r²SCAN predicts that tetragonal (P42/nmc) ZrO2 (clamped to the polar phase's (011) plane at -1% biaxial strain, in its own lowest orientation) (remark: not checked against measurements) has a mean optical permittivity of 5.07.
ωB97M-V//ωB97X-D3(BJ) predicts that gaseous AsBr2 (name: arsenic dibromide) (remark: not checked against measurements) has a vertical ionization energy of 8.54 eV, an adiabatic ionization energy of 8.41 eV and a vertical electron affinity of 1.71 eV.
PBE0-D3(BJ) predicts that gaseous Sn(NMe2)4 has a dipole moment of 0.00 D, a HOMO energy of -5.77 eV, a calculated HOMO-LUMO gap of 5.50 eV, a zero-point energy of 857.6 kJ/mol, a standard entropy at 298 K of 597 J/(mol K) and a harmonic wavenumber of the strongest infrared band of 2955 cm-1.
r2SCAN+rVV10 predicts that an N atom (bonded to N, and to Ru of the surface) of intact adsorbed N2 on clean RuAl(110) surface (adsorbate coverage of 1.00 per nm²) has a bond length N-N of 1.11 Å, a bond length N-Ru (to the surface) of 1.97 Å and a height above the adsorbate-free surface's top heavy atom of 2.1 Å.
r2SCAN+rVV10//rev-vdW-DF2 predicts that the reaction Zr(CH3)Cp2* → Zr(CH3)(Cp)* + (Cp)* on Si-terminated ZrSi2(021) (axes c < a < b) (remark: the same calculation in rev-vdW-DF2 missed its lab check; DFT didn't follow the whole path; further bonds break past the saddle) has an activation barrier from the adsorbed reactant of 0.83 eV.
HSE06 ΔSCF on r2SCAN+rVV10 geometries gives an O atom (in C2H6InO3; bonded to H and O; accepting 2 H bonds from O, donating an H bond to O) of the adsorbed product of the step O-InMe2* + O3 → O-InMe(CH2-OOOH)* (earlier: InMe3 binds at O-H and loses Me as CH4) on low-cristobalite SiO2 (101) facet terminated by single silanols at 4.9/nm² (adsorbate coverage of 0.61 per nm²) (remark: its lab check passed, but had no case like this; the product may have lower forms) a core-level O 1s binding energy (from the vacuum level of the adsorbate-free surface, calibrated to one measured line) of 538.93 eV and a core-level O 1s binding-energy shift (relative to the substrate's own line) of 0.98 eV.
r2SCAN+rVV10//rev-vdW-DF2 predicts that H2 adsorbed on Ru(0001) precovered with 1.3 dmbd per nm² (1.59 nm² cell, dmbd: 2,3-dimethylbutadiene) (remark: the same calculation in rev-vdW-DF2 missed its lab check on clean surfaces) has an adsorption energy (negative if bound) of -0.63 eV.
r2SCAN+rVV10 predicts that Si DB with N_2O backbonding near the Si4O5N2/Si(001) interface (1.9 Å into the amorphous Si4O5N2 from interface 1, total charge 0, reaction: Si• + H2O → Si-OH + H) (remark: one path at one site in one model; an end point may not be fully relaxed; the path dips below its start; not checked against measurements) has an energy of the initial state relative to the neutral dangling bond alone and H2O in the gas of -0.64 eV.